OH-terminated α-cristobalite SiO2(101) with 4.9 single Si-OH groups per nm², band of the Mo-O stretch of O bonded to Mo (one mode per cell) at the reacting site after the step O-MoOCl3* + H2S → O-MoOCl2(SH)* + HCl (earlier: MoOCl4 binds at O-H and loses Cl as HCl), simulation cell of 1.6 nm² by r²SCAN+rVV10 (remark: not checked against measurements; the product may have lower forms) -> IR intensity per cell with the field normal to the surface 6.2 km/mol